DFT results

We ran HSE06 on a nearest-neighbor Na_Zn–Na_Zn pair in wurtzite ZnO (charge -1, spin 1/2, about Cs symmetry, nucleus: Na with 4 O at 2.14 to 2.27 Å, part of the defect, 2.27 Å from the atom with the most spin) (remark: the isotropic part lacks core polarization) and found that its principal ²³Na hyperfine value (smallest in size) is 3.58 MHz, its principal ²³Na hyperfine value (middle in size) is -8.79 MHz and its principal ²³Na hyperfine value (largest in size) is -8.85 MHz.